First-principles data

r2SCAN run on SrTiO2(TeO3) (space group P2_1/c, No. 14) finished: calculated density = 4.49 g/cm³, energy relative to competing phases = 118 meV/atom, atomisation energy per atom = 5.33 eV/atom
HSE06+D3 run on FeReF7 (iron rhenium fluoride) (space group P-1, No. 2) finished: theoretical minimum vertical gap between the valence and conduction bands = 2.89 eV, calculated density = 5.03 g/cm³